Mo(110), with half a layer of O in threefold hollows (2×1), O atom (bonded to C, and to 2 Mo of the surface; O-C 1.19 Å, O-surface Mo 2.36 to 2.58 Å) of intact adsorbed W(CO)6, coverage 0.89 per nm² by RPBE ΔSCF on r2SCAN+rVV10 geometries (remark: its lab check passed, but had no case like this; at best metastable, as a reacted form is lower) → O 1s BE (vs. EF, one-point calibration to experiment) 532.56 eV
bare Pt(111), reaction HfCp2Me2 → Hf(C5H5)Me2* + C5H5* (HfCp2Me2 = bis(cyclopentadienyl)dimethylhafnium), 1.07 nm² cell by rev-vdW-DF2//r2SCAN+rVV10 (remark: not checked against measurements; its electronic state is in doubt) → E(adsorbed products) − E(separated reactants) -1.95 eV